First-principles data

Q: What does LAK give for ordered K0.75Na0.25Cl (Pm-3m, no. 221) (remark: doubtful: it includes the strain energy of another functional's geometry)?
A: The enthalpy of mixing ΔH_mix from the Fm-3m end members NaCl and KCl is 39.35 meV per atom.